Computed values

Q: What does HSE06 give for Ca2O10SiSnTi2 in C2 (+2.25% biaxial strain in the (010) plane)?
A: The lowest ω_opt(Γ) (< 0 if imaginary) is -239.7 cm-1.

Task: estimate the CHGNet 0.3.0 (machine-learned potential) result for Fe5Hf in F-43m (at 5 GPa).
Answer: lowest ω_opt(Γ) (< 0 if imaginary) 70.96 cm-1

Task: estimate the r2SCAN result for Al3AsIn4P6 in Cm (on the lattice of In4Al3P6Sb).
Answer: lowest ω_opt(Γ) (< 0 if imaginary) 60.54 cm-1, orientationally averaged electronic relative permittivity ε_r,∞ 8.896 and isotropically averaged refractive index n(λ → ∞) 2.983

Task: estimate the HISS result for Ca3Zn in Pm-3m (on the lattice of Ca3Mg) (remark: doubtful).
Answer: lowest ω_opt(Γ) (< 0 if imaginary) 26.93 cm-1

Q: What does HSE06 give for CNNb4 in P-3m1?
A: The lowest ω_opt(Γ) (< 0 if imaginary) is 82.64 cm-1.

Q: What does r2SCAN give for MgMoO4 in Cmcm?
A: The lowest ω_opt(Γ) (< 0 if imaginary) is 113.1 cm-1, the average κ_L at room temperature is 8.003 W/m·K and the Tr(κ_L)/3 at room temperature with zero isotopic mass variance is 8.207 W/m·K.

Q: What does r2SCAN give for NbSb2Ta in Pmm2?
A: The lowest ω_opt(Γ) (< 0 if imaginary) is 51.62 cm-1.

Task: estimate the MACE-MPA-0 (machine-learned potential) result for Au2Ba2Sn in Immm (+1.5% biaxial strain in the (100) plane).
Answer: lowest ω_opt(Γ) (< 0 if imaginary) 46.51 cm-1

Q: What does MACE-MPA-0 (machine-learned potential) give for N3Ti4 in Cmmm (-2.25% uniaxial strain along [010], other dimensions held)?
A: The lowest ω_opt(Γ) (< 0 if imaginary) is 198.9 cm-1.

Q: What does PBEsol give for Nb3Ir in Pm-3n (-0.5% biaxial strain in the (001) plane)?
A: The lowest ω_opt(Γ) (< 0 if imaginary) is 108.9 cm-1.

Task: estimate the r2SCAN result for Ca3Hg2P4 in C2/m.
Answer: lowest ω_opt(Γ) (< 0 if imaginary) 51.27 cm-1

Task: estimate the r2SCAN result for TaNb2P3 in I41md.
Answer: lowest ω_opt(Γ) (< 0 if imaginary) 63.74 cm-1

Q: What does PBEsol give for Ca2CuO3 in Immm?
A: The lowest ω_opt(Γ) (< 0 if imaginary) is 162.4 cm-1.

Q: What does r2SCAN give for Cu2S2SeSn in Cmc21?
A: The lowest ω_opt(Γ) (< 0 if imaginary) is 46.51 cm-1, the average κ_L at room temperature is 4.819 W/m·K and the Tr(κ_L)/3 at room temperature with zero isotopic mass variance is 4.864 W/m·K.

Q: What does HSE06 give for AlCdGaSSe3 in P1 (-2% biaxial strain in the (001) plane)?
A: The lowest ω_opt(Γ) (< 0 if imaginary) is 66.80 cm-1.

Task: estimate the PET-MAD-S 1.6 (machine-learned potential) result for Sr3Hf3Sb2P4 in P-1 (on the lattice of Ba3Hf3Sb2P4).
Answer: lowest ω_opt(Γ) (< 0 if imaginary) 55.51 cm-1